crystal, symmetry, theory, "resistivity times mean free path, ρλ (along c) [10⁻¹⁶ Ω m²]"
CaNiSn3, I4mm, r²SCAN, 22.82